Relaxed structures from a DFT study of an N vacancy near the interface of SiO2 on GaN(1-100)

They can include metastable forms and reference structures, such as a clean host or a free molecule. Learned potentials proposed many of the starting structures, and made any amorphous part.

A periodic cell (Ga80H4N79O70Si35, net moment 1 μB), relaxed in r2SCAN:
268
Lattice="12.7344 0 0 0 10.3688 0 -0.7418 0.9081 25.2844" pbc="T T T"
N 10.89 4.716 0.411
Ga 10.903 2.743 0.594
N 4.562 4.852 0.636
Ga 10.929 7.949 0.648
Ga 1.389 8.056 0.607
N 10.849 9.902 0.645
N 1.46 10.046 0.602
Ga 1.4 2.807 0.692
N 7.707 4.622 0.697
N 1.391 4.76 0.675
Ga 7.733 8.028 0.691
Ga 4.587 2.895 0.81
Ga 4.544 8.071 0.805
N 4.617 10.026 0.83
N 7.695 9.997 0.904
Ga 7.729 2.711 0.95
Ga 12.517 0.251 1.498
Ga 9.332 5.375 1.54
Ga 12.476 5.437 1.473
N 12.507 2.201 1.579
Ga 2.956 5.491 1.61
N 9.337 7.324 1.622
N 12.544 7.39 1.588
Ga 9.345 0.223 1.724
Ga 2.981 0.294 1.698
N 2.976 2.246 1.693
N 9.405 2.168 1.729
Ga 6.163 5.437 1.653
N 2.914 7.433 1.676
N 6.155 7.381 1.683
Ga 6.144 0.277 1.839
N 6.108 2.216 1.836
Ga 12.505 2.838 3.421
N 9.337 4.786 3.412
N 12.495 4.8 3.352
Ga 12.525 8.022 3.424
N 12.525 9.986 3.377
Ga 9.371 2.834 3.525
Ga 2.957 2.866 3.515
N 2.948 4.822 3.457
N 6.139 4.811 3.493
Ga 2.933 8.035 3.505
Ga 6.151 8.009 3.522
Ga 9.343 7.982 3.461
N 9.349 9.94 3.526
N 2.958 9.993 3.505
Ga 6.143 2.862 3.61
N 6.144 9.957 3.611
Ga 10.934 5.434 4.34
Ga 10.961 0.239 4.382
Ga 1.347 0.267 4.378
N 1.347 2.225 4.396
N 7.771 2.196 4.446
N 10.961 2.193 4.42
Ga 1.323 5.442 4.371
Ga 7.757 5.431 4.385
Ga 4.535 5.451 4.405
N 1.347 7.392 4.415
N 4.533 7.396 4.424
N 7.756 7.375 4.417
N 10.949 7.384 4.386
Ga 7.766 0.237 4.453
Ga 4.535 0.255 4.46
N 4.532 2.209 4.46
Ga 10.941 2.84 6.25
Ga 1.35 2.856 6.241
N 1.299 4.814 6.25
N 4.538 4.797 6.241
N 7.741 4.792 6.224
N 10.906 4.79 6.184
Ga 1.367 8.033 6.247
Ga 10.942 8.034 6.225
N 1.363 9.991 6.218
N 10.952 9.987 6.227
Ga 4.547 2.843 6.277
Ga 7.762 2.839 6.269
Ga 4.539 8.02 6.267
Ga 7.748 8.017 6.254
N 4.543 9.969 6.275
N 7.756 9.967 6.275
N 2.947 2.192 7.148
Ga 2.926 5.429 7.141
Ga 9.336 5.43 7.14
N 9.357 7.384 7.149
N 6.16 2.197 7.164
N 9.351 2.199 7.179
N 12.518 2.226 7.198
Ga 6.149 5.428 7.15
Ga 12.416 5.474 7.227
N -0.208 7.424 7.189
N 2.944 7.378 7.193
N 6.14 7.378 7.166
Ga -0.205 10.624 7.175
Ga 2.946 10.605 7.167
Ga 6.148 10.608 7.164
Ga 9.359 10.617 7.155
Ga 2.984 2.811 8.973
Ga 6.179 2.835 8.994
Ga 9.358 2.833 9.016
Ga -0.125 2.875 9.044
N 2.959 4.769 8.968
N 6.168 4.788 8.99
N 9.337 4.779 8.975
Ga -0.185 8.019 9.048
Ga 6.138 8.01 9.006
Ga 9.362 8.031 8.978
N 2.968 9.928 8.988
N -0.192 9.963 8.996
N 6.152 9.959 8.985
N 9.361 9.985 8.988
Ga 2.944 7.981 9.054
Ga 10.96 5.447 9.822
N 1.438 2.101 9.892
N 4.587 2.165 9.869
N 10.967 2.217 9.922
Ga 1.323 5.331 9.885
Ga 4.557 5.428 9.881
Ga 7.767 5.405 9.933
N 7.764 7.358 9.856
N 10.944 7.397 9.944
Ga 1.402 10.532 9.946
Ga 4.555 10.573 9.91
Ga 7.744 10.624 9.876
Ga 10.963 10.616 9.905
N 7.757 2.209 9.952
N 4.546 7.374 9.983
N 1.372 7.318 10.056
Ga 1.398 2.836 11.648
Ga 7.779 8.032 11.642
Ga 4.563 2.825 11.667
N 1.373 4.802 11.726
N 4.572 4.784 11.68
N 10.935 4.805 11.716
N 4.54 9.943 11.732
N 7.732 9.977 11.675
N 10.956 9.954 11.721
Ga 7.726 2.829 11.814
Ga 10.962 2.855 11.755
N 7.796 4.771 11.79
Ga 4.578 8.01 11.847
Ga 10.961 8.004 11.769
N 1.396 9.883 11.764
Ga 1.409 7.965 12.008
N 2.968 2.201 12.534
N -0.154 2.125 12.606
N 9.359 2.154 12.635
N 6.258 7.325 12.609
N 9.328 7.417 12.643
Ga 9.338 10.586 12.594
N 6.102 2.13 12.725
Ga -0.214 5.352 12.727
Ga 2.998 5.396 12.654
Ga 6.158 5.368 12.653
Ga -0.191 10.524 12.691
Ga 6.143 10.537 12.669
Ga 2.968 10.587 12.726
Ga 9.366 5.439 12.77
N -0.246 7.301 12.904
N 3.107 7.348 13.109
H 9.393 2.432 13.618
Si 0.035 2.743 14.236
Si 2.901 2.848 14.17
O -0.213 4.323 14.232
O 2.885 4.436 14.157
O 5.996 4.401 14.184
O 6.102 9.527 14.193
O 9.172 9.767 14.187
H 2.881 10.262 14.204
Si 5.764 2.828 14.33
Si 6.38 7.955 14.257
Si 9.226 8.171 14.254
O -0.221 9.595 14.269
Si 12.156 8.055 14.512
O 9.489 5.024 14.552
O 1.508 2.293 14.784
O 4.281 2.347 14.834
O 5.219 7.065 14.948
Si 3.639 7.464 14.892
O 7.838 7.588 14.89
O 10.61 7.739 14.942
O 11.656 1.905 15.053
O 6.68 2.139 15.432
O 3.69 8.903 15.684
O 0.174 7.36 15.753
O 2.86 6.433 15.856
Si 9.376 4.714 16.131
O 7.913 4.139 16.478
Si 11.377 2.294 16.594
O 10.395 3.543 16.583
Si 7.287 2.707 16.813
O 8.268 1.486 17.132
O 9.622 5.883 17.222
O 0.044 2.728 17.258
Si 3.903 9.164 17.288
O 10.792 1.041 17.425
Si 0.106 7.582 17.372
Si 2.794 6.413 17.489
O 0.413 9.162 17.556
O 2.804 10.299 17.655
O 1.25 6.584 17.943
O 3.636 7.711 17.974
O 5.297 9.632 17.995
O 6.321 2.966 18.067
Si 9.37 1.088 18.2
O 3.43 5.096 18.17
O 11.486 7.296 18.183
Si 1.44 9.988 18.476
Si 10.119 6.544 18.607
Si 0.435 2.506 18.809
O 9.032 10.037 18.811
O 0.805 0.963 19.061
O 1.655 3.457 19.127
O 8.941 7.52 19.122
O 9.408 2.256 19.325
Si 3.115 4.018 19.349
O 4.165 2.803 19.375
Si 5.752 2.564 19.515
Si 5.636 9.851 19.595
O 1.828 9.002 19.672
O 6.06 1.022 19.835
O 11.95 2.944 19.753
Si 8.557 8.903 19.839
O 10.431 5.605 19.917
O 6.941 8.98 20.046
Si 10.594 2.404 20.424
O 4.31 9.565 20.508
O 6.39 3.431 20.735
O 3.144 4.665 20.82
Si 2.913 8.778 20.827
O 3.301 7.231 20.901
O 10.885 0.916 20.951
O 8.164 5.345 21.151
O 5.479 5.84 21.223
O 9.426 9.092 21.213
Si 9.765 5.092 21.314
O 10.092 3.51 21.483
Si 6.69 4.801 21.537
Si 3.879 5.893 21.528
O 12.061 8.996 21.775
Si 10.712 9.915 21.791
O 2.066 9.162 22.141
O 10.347 5.782 22.698
Si 0.586 9.302 22.788
O 3.475 5.808 23.107
O 0.315 10.89 23.113
O 6.697 4.685 23.161
O 10.526 10.434 23.306
O 2.628 0.906 23.847
O 8.21 11.06 23.824
O 8.265 6.613 23.941
O 5.426 11.093 23.89
Si 9.873 6.479 24.095
O 5.622 6.826 24.131
Si 6.893 5.86 24.249
O 0.551 8.443 24.154
Si 9.746 1.048 24.284
Si 1.093 1.303 24.263
O 10.095 2.613 24.364
O 0.785 2.867 24.371
Si 4.029 6.636 24.369
O 10.434 7.94 24.364
Si 6.86 1.187 24.547
Si 4.028 1.319 24.505
O 4.072 2.915 24.55
O 3.472 8.119 24.518
H 7.037 8.741 24.467
O 6.956 2.76 24.668
H 0.685 6.008 24.994

A periodic cell (Ga80H4N79O70Si35, charge +1), relaxed in r2SCAN:
268
Lattice="12.7344 0 0 0 10.3688 0 -0.7418 0.9081 25.2844" pbc="T T T"
N 10.899 4.707 0.415
Ga 10.91 2.734 0.588
N 4.576 4.843 0.632
Ga 10.938 7.941 0.645
Ga 1.398 8.047 0.602
N 10.858 9.893 0.644
N 1.468 10.036 0.601
Ga 1.409 2.798 0.681
N 7.719 4.614 0.701
N 1.4 4.751 0.67
Ga 7.744 8.02 0.69
Ga 4.598 2.887 0.799
Ga 4.555 8.065 0.803
N 4.626 10.018 0.83
Ga 7.737 2.702 0.943
N 7.704 9.988 0.905
Ga 12.525 0.242 1.487
Ga 9.344 5.367 1.539
Ga 12.484 5.429 1.461
N 12.516 2.192 1.575
Ga 6.175 5.43 1.648
Ga 2.973 5.485 1.591
N 9.349 7.314 1.629
N 12.553 7.379 1.591
Ga 9.353 0.214 1.718
Ga 2.99 0.285 1.688
N 2.986 2.237 1.685
N 9.412 2.159 1.727
N 2.923 7.425 1.678
N 6.165 7.373 1.686
Ga 6.153 0.27 1.835
N 6.117 2.209 1.834
Ga 12.514 2.827 3.408
N 2.973 4.815 3.442
N 9.356 4.779 3.427
N 12.509 4.79 3.353
Ga 12.535 8.014 3.418
N 12.531 9.977 3.376
Ga 9.375 2.825 3.516
Ga 2.972 2.858 3.499
N 6.157 4.806 3.497
Ga 2.946 8.031 3.499
Ga 6.163 8.004 3.518
Ga 9.354 7.976 3.46
N 9.357 9.933 3.527
N 2.969 9.987 3.503
Ga 6.153 2.857 3.603
N 6.153 9.953 3.613
Ga 1.354 5.438 4.327
Ga 10.953 5.428 4.337
Ga 7.774 0.233 4.449
Ga 10.967 0.228 4.374
Ga 1.355 0.254 4.364
N 1.359 2.211 4.383
N 7.78 2.192 4.45
N 10.967 2.186 4.416
Ga 4.553 5.449 4.397
Ga 7.772 5.428 4.387
N 1.357 7.386 4.42
N 4.544 7.393 4.427
N 7.768 7.371 4.423
N 10.963 7.374 4.395
Ga 4.544 0.254 4.454
N 4.54 2.208 4.46
Ga 1.374 2.839 6.21
Ga 10.935 2.833 6.231
N 1.366 4.796 6.205
N 4.561 4.802 6.243
N 7.769 4.791 6.237
N 10.949 4.792 6.222
Ga 1.379 8.026 6.246
Ga 10.951 8.016 6.229
N 1.366 9.982 6.218
N 10.956 9.969 6.228
Ga 4.558 2.847 6.27
Ga 7.767 2.836 6.267
Ga 4.553 8.027 6.261
Ga 7.758 8.018 6.253
N 4.547 9.975 6.277
N 7.762 9.968 6.279
N 2.951 2.202 7.148
Ga -0.204 5.44 7.125
Ga 2.961 5.447 7.132
Ga 6.169 5.436 7.148
Ga 9.356 5.435 7.15
N 6.165 2.203 7.167
N 9.36 2.198 7.186
N 12.521 2.216 7.162
N -0.197 7.374 7.22
N 2.955 7.394 7.203
N 6.151 7.385 7.17
N 9.368 7.381 7.159
Ga -0.205 10.609 7.156
Ga 2.951 10.616 7.16
Ga 6.153 10.614 7.161
Ga 9.363 10.61 7.156
Ga -0.23 2.808 8.982
Ga 2.964 2.841 8.963
Ga 6.165 2.845 8.992
Ga 9.335 2.837 9.018
N 2.934 4.802 8.968
N 6.171 4.8 8.993
N 9.372 4.79 8.997
Ga 6.144 8.024 9.005
Ga 9.367 8.024 8.984
N -0.207 9.979 8.993
N 2.951 9.981 8.995
N 6.145 9.973 8.987
N 9.357 9.979 8.994
Ga -0.178 8.034 9.06
Ga 2.961 8.036 9.052
N 1.361 2.202 9.858
N 4.561 2.194 9.865
N 10.935 2.223 9.945
Ga 7.765 5.416 9.944
Ga 1.377 5.472 9.911
Ga 4.559 5.452 9.879
N 7.769 7.365 9.862
Ga 1.379 10.583 9.942
Ga 4.552 10.601 9.912
Ga 7.735 10.63 9.88
Ga 10.943 10.61 9.915
N 7.743 2.22 9.956
Ga 10.905 5.426 9.978
N 4.546 7.398 9.98
N 10.963 7.362 9.951
N 1.392 7.403 10.075
Ga 1.37 2.871 11.648
Ga 7.772 8.043 11.65
Ga 4.549 2.85 11.667
N 1.339 4.834 11.701
N 4.555 4.808 11.676
N 4.529 9.967 11.73
N 7.72 9.987 11.677
N 10.946 9.958 11.727
Ga 7.709 2.839 11.822
Ga 10.939 2.85 11.797
N 7.787 4.782 11.798
N 10.913 4.798 11.802
Ga 10.961 8.009 11.788
N 1.382 9.937 11.761
Ga 4.572 8.034 11.85
Ga 1.412 8.02 12.041
N 2.944 2.23 12.516
N -0.168 2.148 12.615
N 9.335 2.153 12.649
Ga 2.985 5.426 12.65
N 6.248 7.341 12.608
Ga 9.32 10.588 12.603
N 6.085 2.148 12.722
Ga 6.142 5.388 12.656
N 9.321 7.427 12.651
Ga -0.205 10.549 12.705
Ga 2.962 10.619 12.728
Ga 6.132 10.553 12.674
Ga -0.216 5.378 12.769
Ga 9.329 5.45 12.824
N -0.244 7.325 12.916
N 3.092 7.374 13.106
H 9.365 2.425 13.635
O 2.84 4.456 14.138
Si 2.881 2.868 14.162
O 5.983 4.419 14.181
O 6.092 9.541 14.192
O 9.162 9.778 14.196
H 2.882 10.28 14.202
Si 0.027 2.756 14.256
Si 5.753 2.846 14.333
O -0.197 4.339 14.255
Si 6.368 7.968 14.261
Si 9.216 8.184 14.267
O -0.224 9.616 14.274
Si 12.15 8.078 14.533
O 9.481 5.027 14.584
O 1.501 2.292 14.78
O 4.263 2.373 14.817
O 5.205 7.073 14.939
Si 3.628 7.481 14.906
O 7.826 7.595 14.889
O 10.603 7.753 14.946
O 11.636 1.919 15.052
O 6.667 2.148 15.427
O 3.686 8.92 15.688
O 0.168 7.378 15.765
O 2.849 6.441 15.856
Si 9.366 4.709 16.165
O 7.902 4.132 16.493
Si 11.367 2.287 16.606
O 10.391 3.542 16.605
Si 7.275 2.697 16.82
O 8.26 1.476 17.121
O 0.047 2.709 17.249
O 9.614 5.885 17.24
Si 3.897 9.173 17.299
O 10.78 1.029 17.423
Si 0.099 7.593 17.39
Si 2.786 6.416 17.495
O 0.403 9.173 17.568
O 2.796 10.305 17.661
O 1.244 6.591 17.948
O 3.631 7.715 17.971
O 5.292 9.636 18.003
O 6.305 2.949 18.067
Si 9.355 1.071 18.198
O 3.423 5.097 18.168
O 11.476 7.302 18.192
Si 1.435 9.996 18.488
Si 10.116 6.542 18.627
Si 0.43 2.511 18.809
O 9.017 10.017 18.797
O 0.81 0.973 19.078
O 1.635 3.478 19.129
O 8.932 7.507 19.144
O 9.39 2.232 19.329
Si 3.107 4.016 19.347
O 4.146 2.791 19.361
Si 5.734 2.558 19.519
Si 5.63 9.849 19.606
O 11.926 2.945 19.729
O 1.823 9.004 19.677
Si 8.548 8.897 19.846
O 6.049 1.02 19.85
O 10.437 5.597 19.927
O 6.934 8.977 20.056
Si 10.585 2.391 20.418
O 4.305 9.555 20.515
O 6.369 3.435 20.733
O 3.159 4.653 20.821
Si 2.91 8.767 20.829
O 10.899 0.908 20.946
O 3.292 7.218 20.887
O 8.166 5.332 21.157
O 5.486 5.851 21.227
O 9.423 9.097 21.214
Si 9.766 5.077 21.319
O 10.088 3.493 21.483
Si 6.687 4.799 21.536
Si 3.885 5.889 21.522
O 12.061 8.981 21.775
Si 10.717 9.909 21.786
O 2.067 9.139 22.149
O 10.353 5.764 22.703
Si 0.586 9.283 22.788
O 3.485 5.807 23.103
O 0.32 10.872 23.114
O 6.694 4.682 23.164
O 10.536 10.426 23.304
O 2.636 0.892 23.847
O 8.219 11.047 23.825
O 8.274 6.607 23.948
O 5.435 11.077 23.891
Si 9.881 6.469 24.093
O 5.634 6.829 24.142
Si 6.901 5.856 24.247
O 0.55 8.425 24.157
Si 9.754 1.039 24.278
Si 1.101 1.29 24.255
O 10.102 2.603 24.363
O 0.792 2.854 24.366
Si 4.04 6.632 24.363
O 10.447 7.928 24.368
Si 6.869 1.176 24.543
Si 4.037 1.307 24.499
O 4.083 2.903 24.544
O 3.475 8.111 24.523
H 7.059 8.731 24.468
O 6.964 2.749 24.664
H 0.692 6 24.988

A periodic cell (Ga80H4N79O70Si35, charge +2, net moment 1 μB), relaxed in r2SCAN:
268
Lattice="12.7344 0 0 0 10.3688 0 -0.7418 0.9081 25.2844" pbc="T T T"
N 10.898 4.703 0.41
Ga 10.91 2.732 0.577
N 4.579 4.84 0.624
Ga 10.938 7.94 0.631
Ga 1.399 8.046 0.592
N 10.858 9.892 0.638
N 1.469 10.033 0.594
Ga 1.411 2.796 0.666
N 7.716 4.611 0.692
N 1.402 4.75 0.657
Ga 7.743 8.019 0.677
Ga 4.599 2.885 0.786
Ga 4.556 8.064 0.79
N 4.628 10.015 0.822
Ga 7.736 2.7 0.93
N 7.704 9.986 0.897
Ga 12.483 5.43 1.436
Ga 12.525 0.241 1.47
Ga 9.34 5.366 1.517
N 12.518 2.191 1.567
Ga 6.176 5.429 1.634
Ga 2.977 5.485 1.568
N 9.35 7.313 1.62
N 12.552 7.378 1.585
Ga 9.352 0.213 1.704
Ga 2.991 0.284 1.673
N 2.986 2.235 1.676
N 9.411 2.157 1.72
N 2.924 7.423 1.671
N 6.166 7.372 1.679
Ga 6.154 0.269 1.823
N 6.117 2.207 1.828
N 12.51 4.791 3.342
Ga 12.515 2.826 3.393
N 2.981 4.812 3.427
N 9.348 4.777 3.413
Ga 9.349 7.978 3.444
Ga 12.535 8.017 3.404
N 12.532 9.978 3.37
Ga 9.372 2.823 3.503
Ga 2.977 2.855 3.484
N 6.158 4.806 3.492
Ga 2.951 8.034 3.485
Ga 6.164 8.005 3.505
N 9.355 9.933 3.521
N 2.971 9.988 3.496
Ga 6.154 2.857 3.593
N 6.154 9.953 3.608
Ga 1.357 0.257 4.346
Ga 1.367 5.441 4.282
Ga 10.94 5.431 4.293
Ga 7.773 0.234 4.439
Ga 10.966 0.231 4.355
Ga 4.546 0.255 4.443
N 1.36 2.213 4.377
N 7.78 2.193 4.448
N 10.967 2.189 4.409
Ga 7.77 5.43 4.376
Ga 4.556 5.451 4.385
N 1.358 7.385 4.413
N 4.545 7.394 4.423
N 7.768 7.373 4.419
N 10.962 7.374 4.389
N 4.541 2.209 4.457
Ga 1.381 2.833 6.197
Ga 10.929 2.828 6.218
N 1.381 4.794 6.187
N 4.562 4.805 6.24
N 7.77 4.794 6.236
N 10.936 4.789 6.204
Ga 1.398 8.04 6.229
Ga 7.753 8.022 6.242
Ga 10.933 8.03 6.21
N 1.373 9.986 6.21
N 10.95 9.975 6.22
Ga 4.561 2.85 6.261
Ga 7.764 2.839 6.259
Ga 4.559 8.031 6.25
N 4.548 9.979 6.274
N 7.762 9.971 6.276
Ga -0.205 5.505 6.937
N 2.951 2.21 7.148
N 12.521 2.206 7.147
Ga 6.169 5.441 7.14
Ga 9.35 5.443 7.143
Ga 2.969 5.456 7.123
Ga -0.204 10.581 7.136
N 6.165 2.206 7.167
N 9.361 2.205 7.188
N -0.197 7.391 7.209
N 2.958 7.399 7.202
N 6.152 7.388 7.171
N 9.368 7.386 7.16
Ga 2.958 10.623 7.154
Ga 6.153 10.617 7.156
Ga 9.358 10.616 7.15
Ga -0.232 2.598 8.987
Ga 2.971 2.837 8.962
Ga 6.165 2.843 8.99
Ga 9.329 2.833 9.018
N 2.944 4.802 8.964
N 6.17 4.799 8.989
N 9.364 4.791 8.997
Ga 6.146 8.031 9.003
Ga 9.352 8.036 8.977
Ga 2.981 8.052 9.042
N -0.207 9.979 8.996
N 2.959 9.989 8.992
N 6.146 9.978 8.987
N 9.351 9.984 8.993
Ga -0.176 8.022 9.063
N 1.377 2.188 9.874
N 4.562 2.2 9.87
Ga 4.581 5.457 9.886
N 7.768 7.367 9.868
Ga 4.558 10.607 9.918
Ga 7.73 10.635 9.886
Ga 10.928 10.581 9.932
N 7.742 2.224 9.96
N 10.922 2.212 9.961
Ga 7.74 5.42 9.952
Ga 1.522 5.536 9.998
N 4.55 7.401 9.984
N 10.957 7.379 9.967
Ga 1.394 10.553 9.96
Ga 10.759 5.486 10.078
N 1.406 7.433 10.087
Ga 1.37 2.867 11.664
Ga 4.55 2.851 11.676
N 1.337 4.832 11.723
N 4.551 4.813 11.682
Ga 7.771 8.047 11.659
N 4.529 9.97 11.733
N 7.721 9.99 11.682
N 10.944 9.963 11.745
Ga 7.704 2.841 11.829
Ga 10.936 2.846 11.819
N 7.783 4.786 11.804
N 10.902 4.797 11.835
Ga 10.961 8.022 11.821
N 1.383 9.943 11.781
Ga 4.574 8.039 11.859
Ga 1.418 8.035 12.087
N 2.945 2.233 12.525
N -0.169 2.154 12.623
N 6.247 7.343 12.614
Ga 9.312 10.593 12.62
N 6.083 2.15 12.724
N 9.33 2.158 12.659
Ga 3.003 5.432 12.691
Ga 6.139 5.393 12.67
N 9.319 7.428 12.665
Ga -0.206 10.557 12.726
Ga 2.97 10.624 12.743
Ga 6.131 10.557 12.683
Ga -0.219 5.387 12.797
Ga 9.305 5.454 12.868
N -0.244 7.329 12.932
N 3.092 7.378 13.118
H 9.355 2.431 13.645
Si 2.881 2.861 14.179
O 2.83 4.449 14.159
O 5.977 4.418 14.186
O 6.09 9.542 14.196
O 9.156 9.783 14.209
H 2.89 10.277 14.215
Si 0.024 2.755 14.275
Si 5.756 2.844 14.343
O -0.195 4.338 14.268
Si 6.365 7.971 14.272
Si 9.211 8.189 14.286
O -0.218 9.615 14.286
O 9.478 5.011 14.606
Si 12.15 8.081 14.56
O 1.499 2.281 14.785
O 4.266 2.368 14.824
O 5.203 7.069 14.941
Si 3.629 7.487 14.933
O 7.823 7.594 14.897
O 11.627 1.911 15.049
O 10.601 7.756 14.957
O 6.679 2.142 15.421
O 3.694 8.927 15.7
O 0.168 7.371 15.779
O 2.848 6.441 15.867
Si 9.364 4.691 16.191
O 7.899 4.114 16.511
Si 11.361 2.262 16.613
O 10.39 3.522 16.613
Si 7.275 2.675 16.83
O 8.254 1.45 17.122
O 0.045 2.676 17.247
O 9.619 5.873 17.25
Si 3.899 9.175 17.318
O 10.771 0.998 17.415
Si 0.1 7.589 17.41
Si 2.789 6.411 17.511
O 0.404 9.169 17.573
O 2.794 10.303 17.671
O 1.246 6.584 17.96
O 3.635 7.711 17.976
O 5.296 9.635 18.014
O 6.292 2.918 18.065
Si 9.351 1.048 18.201
O 3.429 5.091 18.173
O 11.474 7.298 18.201
Si 1.434 9.991 18.5
Si 10.117 6.533 18.639
Si 0.429 2.499 18.811
O 9.016 9.997 18.806
O 0.808 0.964 19.095
O 1.634 3.473 19.109
O 8.928 7.49 19.154
O 9.393 2.219 19.32
Si 3.106 4.003 19.347
O 4.142 2.776 19.366
Si 5.729 2.541 19.525
Si 5.631 9.838 19.621
O 11.923 2.937 19.726
O 1.821 8.99 19.681
O 6.05 1.008 19.869
O 10.443 5.582 19.931
Si 8.544 8.88 19.857
O 6.932 8.961 20.068
Si 10.583 2.378 20.414
O 4.303 9.543 20.523
O 6.372 3.426 20.728
O 3.151 4.637 20.823
Si 2.909 8.753 20.832
O 10.895 0.894 20.942
O 3.287 7.203 20.882
O 8.167 5.324 21.156
O 5.482 5.839 21.219
O 9.421 9.081 21.224
Si 9.765 5.061 21.318
O 10.082 3.477 21.482
Si 6.686 4.792 21.529
Si 3.881 5.875 21.515
O 12.06 8.967 21.772
Si 10.716 9.896 21.784
O 2.068 9.123 22.153
O 10.353 5.748 22.703
Si 0.584 9.271 22.783
O 3.487 5.796 23.1
O 0.32 10.86 23.108
O 6.691 4.68 23.159
O 10.54 10.416 23.303
O 2.637 0.887 23.839
O 8.221 11.042 23.818
O 8.274 6.608 23.947
O 5.436 11.071 23.883
Si 9.882 6.464 24.082
O 5.635 6.832 24.139
Si 1.101 1.285 24.242
Si 6.899 5.855 24.236
O 0.545 8.414 24.155
Si 9.756 1.035 24.267
O 10.105 2.6 24.357
O 0.791 2.849 24.356
Si 4.041 6.629 24.351
O 10.453 7.919 24.364
Si 6.87 1.172 24.531
Si 4.039 1.304 24.486
O 4.087 2.899 24.536
O 3.469 8.105 24.517
H 7.063 8.729 24.456
O 6.966 2.745 24.656
H 0.694 5.996 24.974
